{"compound": "C9H9Br2CuN2", "space_group": "C2/m", "method": "r²SCAN+rVV10", "effective mass of electrons [m_e]": 4.80}